Simulation summary

SiO2(101) surface (α-cristobalite) bearing 4.9 OH/nm² as single silanols, reaction O-SiMe3* + OH → O-SiMe2(OH)* + Me (ligand's substitution by a radical; following O-H* + SiMe3(NMe2) → O-SiMe3* + HNMe2; the grafted Si is bonded to one O of the surface), 1.63 nm² cell / transition-state theory on HSE06-D3(BJ)//r2SCAN+rVV10 (remark: not checked against measurements; a barrierless path may exist; other bonds change too) / base-10 logarithm of the per-site rate (s⁻¹, per free site) of barrier crossing from the gas at 1 Torr and 100 °C -0.2 / base-10 logarithm of the per-site rate (s⁻¹, per free site) of barrier crossing from the gas at 1 Torr and 200 °C 0.4 / base-10 logarithm of the per-site rate (s⁻¹, per free site) of barrier crossing from the gas at 1 Torr and 300 °C 0.8 / base-10 logarithm of the per-site rate (s⁻¹, per free site) of barrier crossing from the gas at 1 Torr and 400 °C 1.1
BH2N(CH3)2* → N(CH3)2* + BH2* on Mo(111) / rev-vdW-DF2 / transition-state B–N bond length for the bond being broken 2.21 Å / magnitude of the TS imaginary frequency with the slab atoms held fixed 307 cm-1 / Q_ads^TS (Bader, net) -0.99 e / ZPE difference between transition state and initial state -0.07 eV
clean (0001) facet of Ru, HfCl4 adsorbed on a full inhibitor layer of butanoic acid (bound by nPrCOOH → C4H7O2* + ½ H2; 6.3 per nm²), 1.57 nm² cell / transition-state theory on optB88-vdW//r2SCAN+rVV10 (remark: not checked against measurements; with estimated vibrations) / log10(k_des/s⁻¹) for molecular desorption at 150 °C 12.4
β-Si3N4(0001) with 6.0 F and 6.0 NH per nm², recoil ejection of NH from the surface, kick along the outward normal to the group NH as a whole, which has 2 N-Si bonds to the surface and whose N lies 1.32 Å below the highest atom, 1.50 nm² cell at 0 K / PBEsol on r2SCAN geometries (remark: not checked against measurements) / unrelaxed binding energy of NH (cost of removal as a neutral unit, all atoms fixed) 7.86 eV
SiH(NMe2)3 adsorbed on fluorinated monoclinic ZrO2(-111), with 18.0 F per nm², coverage 0.75 per nm², intact / r2SCAN+rVV10 (remark: the surface is metastable, as it has a lower form) / deformation energy of the surface 0.25 eV / distortion energy of the adsorbate, E_dist,ads 0.21 eV / E_int between the deformed adsorbate and surface -1.39 eV / nonlocal dispersion component of E_ads -0.63 eV
reaction Ir(acac)(CO)2(g) + 1/2 SiH4(g) → Ir(s) + 1/2 SiH3OC(CH3)(CHC(CH3)(O))(g) + 2 CHCOH(g) + 1/2 CO2(g), acac: acetylacetonate / ωB97M(2) with measured sublimation enthalpies (remark: the same calculation in ωB97M-V missed its lab check) / ΔH(298 K) of reaction 5.38 eV
low-density a-InGaZnO4 model with ρ = 5.24 g·cm⁻³, In atom (bonded to 6 O at 2.08 to 2.54 Å), defect-free, quenched sample 5 / HSE06 on r2SCAN geometries (remark: such values missed their lab check, which had only other elements; a learned potential made the glass) / quadrupole coupling constant C_Q of ¹¹⁵In 167 MHz
F-for-O substitution in amorphous In-Ga oxide with 1 In to every 1 Ga, at an O site originally bonded to Ga at 1.83 Å, In at 2.11 Å, In at 2.16 Å / r2SCAN (remark: a learned potential made the glass; not checked against measurements; one site in one model; includes a lasting rearrangement of the glass) / (+/−) thermodynamic transition level below the conduction band edge -0.69 eV
amorphous HfO2 with 6.7 OH per nm², N atom (in C6H18HfN3; bonded to 2 C and Hf, and to Hf of the surface) of the adsorbed product of the step O-H* + Hf(NMe2)4 → O-Hf(NMe2)3* + HNMe2, coverage 0.84 per nm² / r2SCAN on r2SCAN+rVV10 geometries (remark: one small patch, and a learned potential made the glass; the product may have lower forms) / N Bader charge (ground state) -1.30 e / Bader charge of N with the core hole (hole charge included) -1.22 e / number of electrons gained by the adsorbate on core-hole formation from Bader analysis, which overestimates the charge transfer 0.20
Nb at the Mo site of a free-standing 2H-phase Janus MoSSe monolayer / dielectric-dependent range-separated hybrid r2SCAN / most stable charge state for EF at midgap -1 e / maximum stable charge state 1 e / most negative stable charge state -1 e
ordered Hf0.5Zr0.5O2 in Pc, no. 7, La_Hf, polar orthorhombic phase, Hf and Zr in alternate (001) planes, charge +2, spin 3/2, about C1 symmetry / r2SCAN on HSE06 geometries (remark: a lower, rearranged state exists; the defect's images may have set the spin's place) / net unpaired spin on all hafnium atoms combined -0.05 electrons / net unpaired spin on all lanthanum atoms combined 0.04 electrons / net unpaired spin on all oxygen atoms combined 3.05 electrons / net unpaired spin on all zirconium atoms combined -0.05 electrons
amorphous InGaZnO_x (In/Ga/Zn molar ratio 1/3/2), O atom (bonded to 1 In, 1 Ga and 1 Zn at 1.82 to 2.07 Å), defect-free, quenched sample 7 / LAK on r2SCAN geometries (remark: such values missed their lab check; a learned potential made the glass; the sign means little, as η is near 1) / NQCC C_Q for ¹⁷O 3.63 MHz
amorphous InGaZnO_x (In/Ga/Zn molar ratio 3/1/2), Zn atom (bonded to 4 O; 3.04 Å from the defect) at interstitial H (charge -1; as a hydroxyl; nearest metals Zn at 2.4 Å, Zn at 2.4 Å, Zn at 2.5 Å, In at 2.8 Å and In at 2.9 Å) / r2SCAN (remark: not checked against measurements; a learned potential made the glass; metals trap two of the electrons, and in HSE06 such forms are almost never as stable as charge +1; without the cell's charged background, about 0.2 eV higher per unit of positive charge; with the core hole its sign may differ) / initial-state Zn 1s core-level binding energy shift relative to the Zn average in the defect-free film -0.40 eV / ΔEB(Zn 1s, initial state) with respect to the same site in the defect-free cell -0.16 eV
hexagonal Laves phase LaOs2, r2SCAN structure / r2SCAN + Boltzmann transport with a constant relaxation time (remark: this method missed its lab check on Hall coefficients for a constant mean free path; a component's sign depends on the scattering that is assumed) / 295 K ordinary Hall coeff. (low field, B along a, − for electrons, + for holes) 0.834 ×10⁻¹⁰ m³/C / ordinary part of the weak-field Hall coefficient at 295 K for H//c (RH < 0 if electron-like) -3.18 ×10⁻¹⁰ m³/C / direction-averaged ordinary low-field Hall coefficient RH at 295 K (negative for electrons) -0.505 ×10⁻¹⁰ m³/C
c-elemental silicon, S_Si–V_Si, net spin 1 μB at charge +1 and 0 μB at charge 0 / HISS (remark: the spin is unsure; other motions may carry the capture; the carrier moves to other atoms on the way, and a lower barrier may exist; such barriers missed their lab check, and real ones can be far lower) / hole capture barrier from Marcus theory (initial charge state 0) 0.25 eV
wurtzite GaN with 8.33% B on the cation sublattice, stress-free, one quasi-random Ga44B4N48 cell / r2SCAN+rVV10 / effective coordination number (ECN) of Ga 4.0 / average bond length of Ga 1.938 Å / effective coordination number (ECN) of B 3.9 / average bond length of B 1.650 Å / effective coordination number (ECN) of N 3.7 / average bond length of N 1.889 Å